First-principles data

The reaction Si-N-H* + AlMe3 → Si-N-AlMe2* + CH4 (next cycle's ligand exchange; following N-H* + SiCl4 → N-SiCl3* + HCl and then N-SiCl3* + NH3 → N-SiCl2(NH2)* + HCl and then N-SiCl2(NH2)* + NH3 → N-SiCl(NH2)2* + HCl and then N-SiCl(NH2)2* + NH3 → N-Si(NH2)3* + HCl; the grafted Si is bonded to one NH of the surface) on NH₂/NH-terminated β-Si₃N₄(0001) (6.0 and 6.0 nm⁻², respectively) (A_cell = 1.50 nm²) was studied in transition-state theory on RPBE//r2SCAN+rVV10 (remark: r2SCAN+rVV10 missed its lab check on barriers), where its log10 of the rate of crossing the barrier in s⁻¹ (from the gas at 1 Torr, per free site, 300 °C) equals -5.6, its log10 of the rate of crossing the barrier in s⁻¹ (from the gas at 1 Torr, per free site, 400 °C) equals -4.9, its log10 of the rate constant of crossing the barrier in s⁻¹ (from the adsorbed state, 100 °C) equals -2.2, its log10 of the rate constant of crossing the barrier in s⁻¹ (from the adsorbed state, 200 °C) equals 0.8, its log10 of the rate constant of crossing the barrier in s⁻¹ (from the adsorbed state, 300 °C) equals 2.7 and its log10 of the rate constant of crossing the barrier in s⁻¹ (from the adsorbed state, 400 °C) equals 4.0.

The etch step (*Ge)2GeF2 + H2O(g) → (*Ge)GeF2(OH) + *GeH (H2O breaking the Ge-Ge back bond; once the site has reacted with 1 HF) on H-covered Ge(111) with one adatom bound to each topmost Ge (A_cell = 1.25 nm²) was studied in transition-state theory on HSE06-D3(BJ)//r2SCAN+rVV10 with a ωB97M-V cluster correction (remark: r2SCAN+rVV10 missed its lab check on barriers), where its log10 of the rate of crossing the barrier in s⁻¹ (from the gas at 1 Torr, per free site, 25 °C) equals -19.9, its log10 of the rate of crossing the barrier in s⁻¹ (from the gas at 1 Torr, per free site, 250 °C) equals -10.4, its log10 of the rate of crossing the barrier in s⁻¹ (from the gas at 1 Torr, per free site, 600 °C) equals -5.2, its log10 of the rate constant of crossing the barrier in s⁻¹ (from the adsorbed state, 25 °C) equals -14.9, its log10 of the rate constant of crossing the barrier in s⁻¹ (from the adsorbed state, 250 °C) equals -3.6 and its log10 of the rate constant of crossing the barrier in s⁻¹ (from the adsorbed state, 600 °C) equals 2.4.

The reaction GeH4(g) → GeH3* + H* (dissociative adsorption; GeH3 goes to the Ga atom and H to the P atom) at two bonded surface atoms (bare Ga and bare P) on clean GaP(110) surface (A_cell = 1.25 nm²) was studied in transition-state theory on rev-vdW-DF2//r2SCAN+rVV10 (remark: r2SCAN+rVV10 missed its lab check on barriers), where its log10 of the rate of crossing the barrier in s⁻¹ (from the gas at 1 Torr, per free site, 400 °C) equals -2.7, its log10 of the rate of crossing the barrier in s⁻¹ (from the gas at 1 Torr, per free site, 550 °C) equals -1.5, its log10 of the rate of crossing the barrier in s⁻¹ (from the gas at 1 Torr, per free site, 700 °C) equals -0.6, its log10 of the rate constant of crossing the barrier in s⁻¹ (from the adsorbed state, 400 °C) equals 4.4, its log10 of the rate constant of crossing the barrier in s⁻¹ (from the adsorbed state, 550 °C) equals 5.9 and its log10 of the rate constant of crossing the barrier in s⁻¹ (from the adsorbed state, 700 °C) equals 7.0.

The reaction O-TiCl3* + H2O → O-TiCl2(OH)* + HCl (co-reactant's ligand exchange; following O-H* + TiCl4 → O-TiCl3* + HCl; the grafted Ti is bonded to two O and one OH of the surface) on hydroxylated monoclinic ZrO₂(001) surface bearing 7.5 bridging OH per nm² (A_cell = 1.07 nm²) was studied in transition-state theory on RPBE//r2SCAN+rVV10 (remark: r2SCAN+rVV10 missed its lab check on barriers; a lower path may exist; the barrier may be largely the molecule's release from another site; this method's largest rise lies between other states), where its log10 of the rate of crossing the barrier in s⁻¹ (from the gas at 1 Torr, per free site, 200 °C) equals -8.0, its log10 of the rate of crossing the barrier in s⁻¹ (from the gas at 1 Torr, per free site, 300 °C) equals -6.5, its log10 of the rate of crossing the barrier in s⁻¹ (from the gas at 1 Torr, per free site, 400 °C) equals -5.4, its log10 of the rate constant of crossing the barrier in s⁻¹ (from the adsorbed state, 100 °C) equals -4.6, its log10 of the rate constant of crossing the barrier in s⁻¹ (from the adsorbed state, 200 °C) equals -1.0 and its log10 of the rate constant of crossing the barrier in s⁻¹ (from the adsorbed state, 300 °C) equals 1.3.